First-principles data

Calculations on a Zn atom (neighbours O at 2.00, 2.02 and 2.03 Å; H at 1.64 Å; nearest metal Zn at 2.86 Å; 1.64 Å from the defect) at interstitial H (charge -1; as H on metal; nearest metals Zn at 1.6 Å, Zn at 1.8 Å, Zn at 2.7 Å, Zn at 3.0 Å and Ga at 3.1 Å) in In-Ga-Zn oxide (amorphous, 1:1:4 metal atomic ratio) with HSE06 ΔSCF on r²SCAN geometries (remark: not checked against measurements; a learned potential made the glass; usually not the lowest form at this charge; without the cell's charged background, about 0.2 eV higher per unit of positive charge) yield a XPS chemical shift ΔE<sub>b</sub> of the Zn 2p level relative to its mean in the defect-free film of -0.09 eV. With r²SCAN on r²SCAN+rVV10 geometries, we obtain for an O atom (in a molecule with no bond to the surface; bonded to C; accepting 2 H bonds from O) of intact adsorbed butanal on hydroxyl-covered (0001) face of alpha-Al<sub>2</sub>O<sub>3</sub> bearing 15.3 bridged OH groups per square nanometre (coverage 0.73 × 10¹⁴ cm⁻²) an atoms-in-molecules (AIM) charge on O in the ground state of -1.19 e. Calculations on the second transition state in the aqueous oxidation of the Si-H bond of SiH-H on an edge of a ten-atom cage cut from silicon and capped with H, as on a (100) face (a cluster model of silicon) by ClO⁻ (3 further explicit waters, etchant at 1 mol/L, multistep oxidation; at this point: H-O forms, Si-H breaks and O-Cl breaks) with ωB97M-V/SMD//B3LYP-D4 yield a WBI(Si–H_leaving) of 0.62, an IAO partial charge of the central Si of 0.56 e and an IAO atomic charge on the departing H atom of -0.10 e. With r2SCAN meta-GGA, we obtain for rutile GeO2 (P42/mnm) with Cl on 3.12% of the O sites (2.2×10²¹ cm⁻³) (periodic array of neutral dopants, at the undoped r2SCAN lattice, no spin-orbit coupling) (remark: not checked against measurements) a doping-induced valence band edge shift (aligned at the host cores) of -0.020 eV, a VBM spectral weight of 95 %, a fraction of the valence band edge state on chlorine of 3.8 %, a change in CBM energy due to doping, with the host atom cores as reference of -0.046 eV, a Bloch spectral weight of the CB edge of 97 % and a fraction of the conduction band edge state on chlorine of 1.8 %.